Within r2SCAN, BaNi2P2 (I4/mmm) (+1.2% biaxial strain in the (001) plane) is found to have a volume of 19 Å³/atom.
Within HSE06+D3(BJ), InGaAt₆ (C2) is found to have a calculated band gap of 1.2 eV.
CuAgB2S4 (I-4) was studied in PET-MAD-S 1.6+D3(BJ) (machine-learned potential), where its energy of formation equals -0.4 eV/atom.
Experimentally, BaAl2O4 (P63) has a formation enthalpy of -2326 kJ/mol. BaAl₂O₄ (barium aluminate) (C2) was studied in LDA (remark: doubtful), where its energy of formation equals -3.4 eV/atom.
CsC₂N₂Br (R-3m) was studied in r2SCAN, where its calculated band gap equals 5.8 eV.
Within PBEsol, α-Ga2O3 (R-3c) (-3.6% biaxial strain in the (10-10) plane, other dimensions held) is found to have an energy relative to the unstrained cell of 42.56 meV/atom and a mean in-plane stress, positive in tension of -21.14 GPa.
Within PET-MAD-S 1.6 (machine-learned potential), GeNb₃C₃Sn (Amm2) (remark: without LO-TO splitting) is found to have a top optical phonon of 573 cm-1.
Within LAK, Ti2MoCu (Fm-3m) is found to have a density of states within about 0.2 eV of the Fermi level of 0.794 states/eV per atom and a mean Fermi velocity of 3.492 10⁵ m/s.
Mg₄CdS₅ (R3m) was studied in PBEsol, where its volume equals 23 Å³/atom.
Within HSE06, B₄PAs₂Sb (R3m) ((11-20) in-plane biaxial strain of -0.5%) (remark: without LO-TO splitting) is found to have a top optical phonon of 811 cm-1.
Si₃C (P-4m2) ((001) in-plane biaxial strain of +0.8%) was studied in Tersoff (force field) (remark: doubtful: it relaxed to a cell whose proportions differ from the given one's by over 8%), where its energy relative to the unstrained cell equals 0.931 meV/atom and its mean in-plane stress, positive in tension equals 1.304 GPa.
InSnSb (P3m1) was studied in r2SCAN, where its bulk modulus equals 38 GPa.